DFT results

AgCdCl3 (#12) / r²SCAN+rVV10 / computed smallest direct band-gap energy E_g,dir 2.45 eV
serpentine Co3Si2O5(OH)4 (#157) / r²SCAN+U+rVV10 shifted to the HSE06 gap / static index of refraction (electronic only) 1.68 / ε_inf 2.82 / real refractive index (589 nm) 1.70 / zero-frequency electronic birefringence Δn(0) 0.010 / optical birefringence at 589 nm 0.006 / V-number 49
LaBr3 (#63) / r²SCAN+rVV10 / electron effective mass along the b axis 1.1 m_e / c-axis electron effective mass 2.1 m_e / electron effective mass along the a axis 2.5 m_e
Cs3Pt2O4 (#63) / r²SCAN shifted to the HSE06 gap / a-axis refractive index at 589 nm 2.18 / refractive index along the b axis at 589 nm 1.89 / n_c(589 nm) 0.02